Computed values

| compound | symmetry | case | functional | mean abs. μ_spin in Gd spheres (excl. Ho 4f moments) [μB] |
|---|---|---|---|---|
| Gd0.25Ho0.75TaO4 | P2/c | random alloy | r2SCAN meta-GGA | 6.87 |